| Crystal | Space group | Theory | Remark | Result |
|---|---|---|---|---|
| Na3LuI6 | R3 | HSE06+BSE | doubtful | binding energy of the lowest direct exciton 1.042 eV; energy of the lowest bright exciton 3.767 eV; refractive index at 589 nm with excitons 2.154 |
| Cd1 P4 S1 Sc4 | R3m, rhombohedral | PBEsol | - | elastic Debye temperature 199.7 K |
| Bi3 S3 Sb1 Te3 | Pm, monoclinic | TASK | - | hole mass (harmonic mean over directions) 0.331 m_e |
| As1 Ca2 N3 | Cmc2_1, orthorhombic | r2SCAN | - | volume 15.1 Å³ per atom |
| B1 Ba1 Ir2 P1 | I4mm, tetragonal | HSE06 | - | lowest optical phonon at the zone centre (negative if imaginary) 79.08 cm⁻¹ |
| HfNbSi2C4 | P3m1 | HSE06 | - | density of states within about 0.2 eV of the Fermi level 0.328 states/eV per atom; shear modulus (Hill average) 55.93 GPa; Young's modulus (Hill average) 153.1 GPa; elastic constant C11 306.3 GPa; elastic constant C12 136.3 GPa; elastic constant C13 120.0 GPa |
| Ta2NbWMo2 | Cmmm | HSE06 | - | lowest optical phonon at the zone centre (negative if imaginary) 118.4 cm⁻¹ |
| TlIn4I5 | Immm | r2SCAN | doubtful | mean electron effective mass 0.29 electron masses |